Computed values

When ScRhSi3 (space group Cmmm) is calculated with PBEsol (remark: without LO-TO splitting), the highest Γ-point phonon frequency is 487 cm⁻¹.
We ran PET-OMat-S (machine-learned potential) on La3Al4Ge2 (space group C2/m) (remark: without LO-TO splitting) and found that its highest Γ-point phonon frequency is 416 cm⁻¹.
When the Ag-Zn compound AgZn$_{4}$ (space group No. 139) is calculated with PBEsol (remark: without LO-TO splitting), the highest Γ-point phonon frequency is 183 cm⁻¹.
When CrCo5 (space group Cm) is calculated with r2SCAN (remark: doubtful; without LO-TO splitting), the highest Γ-point phonon frequency is 295 cm⁻¹.
When CaZnP (space group C2/m) is calculated with PBEsol (remark: without LO-TO splitting), the highest Γ-point phonon frequency is 290 cm⁻¹.
We ran PBEsol on Ag5Cu2 (space group I4/mmm) (remark: without LO-TO splitting) and found that its highest Γ-point phonon frequency is 220 cm⁻¹.
When platinum tin niobium sulfide (PtSn$_{2}$Nb$_{2}$S$_{10}$) (space group No. 8) is calculated with rVV10 (remark: without LO-TO splitting), the highest Γ-point phonon frequency is 384 cm⁻¹.
We ran PBEsol on the Mg-Ru-Al compound MgRu$_{2}$Al$_{3}$ (space group No. 123) (remark: without LO-TO splitting) and found that its highest Γ-point phonon frequency is 418 cm⁻¹.
When hafnium indium nitride (Hf$_{2}$InN) (space group No. 160) is calculated with PBEsol (remark: without LO-TO splitting), the highest Γ-point phonon frequency is 534 cm⁻¹.
When gadolinium tritelluride (space group No. 63) is calculated with rVV10 (remark: without LO-TO splitting), the highest Γ-point phonon frequency is 143 cm⁻¹.
We ran PET-OMat-S (machine-learned potential) on PdAu2Al6 (space group Immm) (remark: without LO-TO splitting) and found that its highest Γ-point phonon frequency is 283 cm⁻¹.
We ran MACE-MPA-0+D3(BJ) (machine-learned potential) on Sn$_{3}$ZrS$_{7}$Se (space group No. 6) (remark: without LO-TO splitting) and found that its highest Γ-point phonon frequency is 316 cm⁻¹.
We ran PET-OMAD-S (machine-learned potential) on the Sc-Au-Ga compound Sc$_{2}$AuGa$_{3}$ (space group No. 156) (remark: without LO-TO splitting) and found that its highest Γ-point phonon frequency is 244 cm⁻¹.
When tantalum tin sulfide (TaSn$_{3}$S$_{8}$) (space group No. 12) is calculated with rVV10 (remark: without LO-TO splitting), the highest Γ-point phonon frequency is 326 cm⁻¹.
When gadolinium zirconium oxide (Gd$_{2}$ZrO$_{5}$) (space group No. 63) is calculated with PBEsol (remark: without LO-TO splitting), the highest Γ-point phonon frequency is 680 cm⁻¹.
When ordered Cd$_{0.75}$Zn$_{0.25}$S$_{0.75}$Te$_{0.25}$ (space group No. 160) is calculated with Stillinger-Weber (force field) (remark: without LO-TO splitting), the highest Γ-point phonon frequency is 402 cm⁻¹.